{"compound": "Fe7Al2", "space_group": "P-3m1", "method": "DFT (PBEsol)", "C13 [GPa]": 69.34, "C33 [GPa]": 382.7, "C44 [GPa]": 64.51, "maximum local spin moment [μ_B]": 2.314, "Poisson's ratio νH in the Hill approximation": 0.299, "speed of sound (longitudinal, polycrystalline) [km s⁻¹]": 6.148}
{"compound": "SnSc4O8", "space_group": "C2/m, No. 12", "method": "DFT (PBEsol)", "hole effective mass (harmonic mean over directions) [mₑ]": 3.850, "polycrystalline shear modulus in the Voigt-Reuss-Hill approximation [GPa]": 42.73, "Young's modulus (Voigt–Reuss–Hill average) [GPa]": 114.1, "Poisson's ratio νH in the Hill approximation": 0.335, "speed of sound (longitudinal, polycrystalline) [km s⁻¹]": 6.524}
{"compound": "AlAg", "space_group": "P4mm, No. 99", "method": "r2SCAN+rVV10", "calculated VBM–CBM gap [eV]": 0.00}
{"compound": "Sr2Fe2OSe2F2", "space_group": "I4/mmm", "system": "at 12 GPa", "method": "DFT (PBEsol)", "total magnetic moment per atom [Bohr magnetons per atom]": 0.51}